DFT results

Calculations on SrPt3Si2 (P6/mmm) with PET-MAD-S 1.6 (machine-learned potential) yield an incompressibility of 146 GPa.
With DFT-LDA, we obtain for Ta2NbAsP2 (Amm2) an E_f of -0.91 eV per atom.
With rev-vdW-DF2, we obtain for Ta2Hf5 (I4/mmm) an electronic density of states near the Fermi level (within about 0.2 eV) of 1.481 states/eV per atom.
With DFT (r2SCAN), we obtain for V2Au (C2/m) (-0.8% uniaxial strain along [001]) a V/N of 14.6 Å³/atom.
With r2SCAN+rVV10, we obtain for CuAgCd2Ga2Se6 (P1) a V/N of 24.7 Å³/atom.
Calculations on Sc2Ni4BCSi2 (Amm2) with DFT (r2SCAN) (remark: without LO-TO splitting) yield a top zone-centre optical mode of 608 1/cm.
Calculations on Cs2SiS3 (C2/m) (-2.25% uniaxial strain along [010], other dimensions held) with hybrid DFT (HSE06) yield a computed Eg of 4.02 eV.
With vdW-DF3-opt1, we obtain for Ti2HfRh3 (P4/mmm) an E_f of -0.80 eV per atom.
Calculations on Ta4GeSiN2 (P-6m2) (on the lattice of V4GeSiN2) with hybrid DFT (HSE06) yield a computed Eg of 0.00 eV.
With DFT (PBEsol), we obtain for TaW2Nb (Pm) a Poisson's ratio (Voigt–Reuss–Hill average) of 0.347, a polycrystalline longitudinal sound velocity of 4.799 km/s, a transverse acoustic velocity vT in polycrystalline form of 2.321 km/s and an elastic Debye temperature θD of 305.3 K.
With r2SCAN+D3(BJ)-ATM, we obtain for BaHfBi2O8 (C2/m) (remark: without LO-TO splitting) a top zone-centre optical mode of 740 1/cm.
Calculations on BAl3P3Sb (Pmm2) with SG4 yield a lowest zone-center optical phonon frequency (negative if imaginary) of 43.86 1/cm.